DFT results

diamond-cubic Si, Zn_i migration, q = +2 by RPA+ on HSE06's orbitals → Em (3D) 0.42 eV